Simulation summary

Cl on O's site next to interstitial H in alpha-Al2O3 (space group R-3c) (charge +1, spin 1/2, about C1 symmetry, nucleus: Al with 5 O at 1.78 to 2.04 Å, 1 H at 1.83 Å and 1 Cl at 2.26 Å, 1.83 Å from the atom with the most spin) was studied in r2SCAN on HSE06 geometries (remark: this charge is never the stable one), where its ²⁷Al quadrupolar coupling constant equals -4.35 MHz and its Voronoi atomic spin population ρ equals 0.008 electrons.
N on Al's site in wurtzite AlN (space group P63mc) (charge +1, spin 1/2, about Cs symmetry, nucleus: Al with 4 N at 1.85 to 1.98 Å, 2.8 Å from the atom with the most spin, mean of 2 alike) was studied in r2SCAN on HSE06 geometries, where its ²⁷Al quadrupolar coupling constant equals 8.18 MHz and its Voronoi atomic spin population ρ equals 0.018 electrons.